## RhCoRu2Ni2 (Cm), at 16 GPa
MACE-MPA-0 (machine-learned potential) results
V/N: 11.9 A^3/atom

## Ru3Ga2B2 (Cmmm), +2.4% uniaxial strain along [001]
r2SCAN meta-GGA results
V/N: 11.4 A^3/atom